DFT results

Compound; System; Theory; Remark; Thermodynamic threshold energy at 0 K [eV]
gas-phase DEA channel Cr(PF₃) + e⁻ → Cr⁻ + PF₃; -; PBE0-D3(BJ)//ωB97X-D3(BJ); not checked against measurements; -0.21
electron-impact ion-pair formation from gas-phase HfH₄ giving HfH₃⁺ and H⁻; -; r2SCAN-D4//ωB97X-D3(BJ); not checked against measurements; 10.04
the gas-phase ion-pair formation e⁻ + HfCl3(OEt) → HfCl2(OEt)⁺ + Cl⁻ + e⁻; -; ωB97M-V//ωB97X-D3(BJ); not checked against measurements; 8.76
the gas-phase dissociative ionization e⁻ + W(CO)(NH3) → W(NH3) + CO⁺ + 2 e⁻; -; r2SCAN-D4//ωB97X-D3(BJ); not checked against measurements; 15.75
gas-phase dissociative ionization e⁻ + ZrCl3(SMe) → ZrCl3⁺ + SMe + 2 e⁻; -; r2SCAN-D4//ωB97X-D3(BJ); not checked against measurements; 11.32
the gas-phase dissociative electron attachment e⁻ + GeH2(NH3) → GeH(NH3) + H⁻; -; B2GP-PLYP-D3(BJ)//ωB97X-D3(BJ); not checked against measurements; 2.43
electron attachment to an isolated PH₂(CF₃) molecule with dissociation into neutral PH₂ and the CF₃⁻ anion; -; B2GP-PLYP-D3(BJ)//ωB97X-D3(BJ); not checked against measurements; 1.31
free-electron attachment to vapor-phase SiH₂=NH with dissociation into SiH₂N and H⁻; parent molecule: silanimine; B2GP-PLYP-D3(BJ)//ωB97X-D3(BJ); not checked against measurements; 4.14